V₂ScO₆ (Cm) | r2SCAN+U | formation energy: -2.81 eV/atom
SnGd₂O₄ (C2/c) | r2SCAN+rVV10 | formation energy: -3.05 eV/atom
Nb3As4 (Cm) | r2SCAN+rVV10 | formation energy: -0.72 eV/atom
aluminium arsenate (AlAsO₄) (Cmmm) | SCAN | formation energy: -2.20 eV/atom; vs measured: AlAsO4 (P3121): formation enthalpy = -1431.1 kJ/mol (298.15 K)